DFT results

[r2SCAN] TiMo₇ (P4/mmm, no. 123), (103) surface plane: specific surface energy = 3.30 J/m^2
[r2SCAN] TiNbC (P3m1, no. 156), (101̄1) surface plane: specific surface energy = 2.13 J/m^2
[r2SCAN+U+rVV10] Cs3Mo2Cl9 (P63/mmc), (10-11) surface: specific surface energy = 0.25 J/m^2
[r2SCAN+rVV10] SnXe₇I₈F₅₆ (C2/m, no. 12), (130) surface plane (remark: perhaps lowered by a distortion): specific surface energy = 0.14 J/m^2
[r2SCAN] ZrIrSn (P6̄2m, no. 189), (303̄2) surface plane: specific surface energy = 1.49 J/m^2
[r2SCAN+rVV10] In₄As₃S (I4̄2m, no. 121), (111) surface plane: specific surface energy = 0.44 J/m^2
[r2SCAN+rVV10] LiTeBr₄ (P1̄, no. 2), (111) surface plane (remark: perhaps lowered by a distortion): specific surface energy = 0.17 J/m^2
[RPBE] Pd4Ge (P-1), (011) surface: specific surface energy = 0.97 J/m^2
[r2SCAN] Rh₃Sb₂ (P6̄m2, no. 187), (101̄1) surface plane: specific surface energy = 1.17 J/m^2
[r2SCAN+rVV10] LaGa (C2/m, no. 12), (100) surface plane: specific surface energy = 0.72 J/m^2
[r2SCAN] ZrCrMn (Pm), (10-1) surface: specific surface energy = 2.02 J/m^2
[r2SCAN] ZnTa₂N₄ (Fd3̄m, no. 227), (100) surface plane: specific surface energy = 1.47 J/m^2
[r2SCAN] Fe₃AlSi₂ (P4/mmm, no. 123), (110) surface plane, spin-paired calculation: specific surface energy = 2.45 J/m^2
[r2SCAN] SrPtIn (Pnma), (100) surface: specific surface energy = 0.88 J/m^2
[PBEsol] Zr5CuBi3 (P63/mcm), (11-20) surface: specific surface energy = 1.38 J/m^2
[r2SCAN] LaPd3Si2 (C2/m), (100) surface: specific surface energy = 1.25 J/m^2